As measured, NaOH (Cmcm) has a formation enthalpy of -427.05 kJ/mol (298 K). Within r2SCAN+rVV10, NaOH [P4/nmm] is found to have a formation energy from the elements of -1.44 eV atom⁻¹.